hexagonal YHf2 (P6/mmm, hexagonal), (0001) surface plane
functional: r2SCAN
surface energy per unit area: 1.65 J/m^2

rhombohedral In7AsP6 (R3, rhombohedral), (11-23) surface plane
functional: r2SCAN+rVV10
surface energy per unit area: 0.92 J/m^2

tetragonal TaNi7P2 (I4/mmm, tetragonal), (116) surface plane, spin polarization neglected
functional: r2SCAN
surface energy per unit area: 1.65 J/m^2

monoclinic Rb4AsCl3 (P2_1, monoclinic), (20-1) surface plane
functional: r2SCAN+rVV10
surface energy per unit area: 0.20 J/m^2

orthorhombic HfZr2TiSi6Se2 (Amm2, orthorhombic), (001) surface plane
functional: r2SCAN
surface energy per unit area: 0.14 J/m^2

rhombohedral Pb4HfTi3O12 (R3m, rhombohedral), (10-11) surface plane
functional: r2SCAN
surface energy per unit area: 1.04 J/m^2

tetragonal NbPt (P4/nmm, tetragonal), (001) surface plane
functional: r2SCAN
surface energy per unit area: 1.49 J/m^2

orthorhombic LaThNiN (Cmcm, orthorhombic), (010) surface plane, spin polarization neglected
functional: LDA
surface energy per unit area: 0.96 J/m^2

CuInTiS3 (Cmcm), (010) surface
functional: r2SCAN+rVV10
surface energy per unit area: 0.35 J/m^2

hexagonal ScZr7Al6 (P-6m2, hexagonal), (11-22) surface plane
functional: r2SCAN
surface energy per unit area: 1.85 J/m^2

hexagonal Laves phase Mn2Co3Ge, (11-22) surface plane
functional: r2SCAN
surface energy per unit area: 1.98 J/m^2

Ge5Si3 (P-43m), (100) surface
functional: r2SCAN
remark: may be polar
surface energy per unit area: 1.26 J/m^2

orthorhombic Na2SbOF5 (Pmn2_1, orthorhombic), (100) surface plane
functional: r2SCAN+rVV10
surface energy per unit area: 0.34 J/m^2

tetragonal LaNi2SbP (P4/nmm, tetragonal), (102) surface plane, spin polarization neglected
functional: r2SCAN
surface energy per unit area: 1.04 J/m^2

monoclinic Cu2SiS3 (Cc, monoclinic), (010) surface plane
functional: r2SCAN
surface energy per unit area: 0.49 J/m^2

monoclinic Cd11Zn4AlPTe15 (Cm, monoclinic), (11-1) surface plane
functional: r2SCAN
surface energy per unit area: 0.28 J/m^2

orthorhombic Rb4SrO2(O2) (Cccm, orthorhombic), (111) surface plane
functional: r2SCAN
surface energy per unit area: 0.38 J/m^2

monoclinic Cu3Ga3Te4Se2 (C2, monoclinic), (510) surface plane
functional: r2SCAN+rVV10
surface energy per unit area: 0.55 J/m^2

HfTa3 (Fm-3m), (310) surface
functional: r2SCAN+rVV10
surface energy per unit area: 2.64 J/m^2

rhombohedral Sr3Pt2 (R-3, rhombohedral), (10-10) surface plane
functional: r2SCAN
surface energy per unit area: 0.65 J/m^2

rhombohedral YSc3C3 (R3c, rhombohedral), (12-32) surface plane
functional: r2SCAN
remark: may be polar
surface energy per unit area: 1.78 J/m^2

tetragonal Ag4SiO4 (P4_2/n, tetragonal), (110) surface plane
functional: r2SCAN
surface energy per unit area: 0.66 J/m^2

orthorhombic Zr6CuAu2 (Fmmm, orthorhombic), (010) surface plane
functional: r2SCAN
surface energy per unit area: 1.71 J/m^2

hexagonal ScAg3In2 (P-62m, hexagonal), (10-10) surface plane
functional: r2SCAN
surface energy per unit area: 0.68 J/m^2